clean (001) face of TiSi2 in the C54 structure, surface Ti atom (bonded to 8 Si, and to F of the adsorbate; level with the adsorbate-free surface's top heavy atom) beside intact adsorbed CF3, areal coverage of 0.64 per square nanometer by r2SCAN ΔSCF on r2SCAN+rVV10 geometries (remark: its lab check passed, but had no case like this; the thin slab distorts; the surface is metastable, as it has a lower form; its calibration, in a metal, may not carry over) -> Ti 2p3/2 core-level binding energy relative to EF (calibrated against one experimental peak) 453.95 eV